LDA run on ZrRh3B (Pm-3m) (remark: without LO-TO splitting) finished: highest zone-center phonon frequency = 607 cm⁻¹